Q: What does DFT-r2SCAN give for a Ga atom (bonded to 4 O; 3.93 Å from the defect) at interstitial H (charge -1; as H on metal; nearest metals Ga at 1.7 Å, Zn at 1.7 Å, Ga at 3.0 Å, In at 3.3 Å and Ga at 3.4 Å) in amorphous InGaZnO4 (remark: not checked against measurements; a learned potential made the glass; the structure isn't a minimum in HSE06; usually not the lowest form at this charge; without the cell's charged background, about 0.2 eV higher per unit of positive charge; with the core hole its sign may differ)?
A: The initial-state Ga 1s core-level shift (CLS) from the mean Ga binding energy in the defect-free film is -0.02 eV and the Ga 1s BE shift (initial state only, same atom, defective minus pristine) is 0.00 eV.